Calculated properties

Formula, Symmetry, System, Functional, Result
Ti3Ni, #123, -, LDA+SOC, density of states N(E) averaged over approximately EF ± 0.2 eV 1.061 states/eV per atom; average vF 2.413 10⁵ m/s
Mg4CdZnO6, #164, uniaxial strain ε = -0.8% along [0001], DFT-r2SCAN, mean transverse normal strain 0.178 %